ZrSn3S8 (R-3m) was studied in r²SCAN, where its enthalpy of formation equals -0.8 eV/atom.
When BiLiO3 (Pccn) at ambient pressure is measured, the optical gap is 1.7 eV (diffuse reflectance). Within PBE0@PBE, BiLiO3 (#167) (at a pressure of 7.5 GPa) is found to have a computed bandgap energy of 2.8 eV.